According to r2SCAN meta-GGA, HfSi2Tc in Pbam, No. 55 has a net spin moment of 0.00 Bohr magnetons per atom.

According to r2SCAN meta-GGA, ScSi2Th2 in P4/mbm, No. 127 (remark: the magnetic order is undecided) has a net spin moment of 0.07 Bohr magnetons per atom.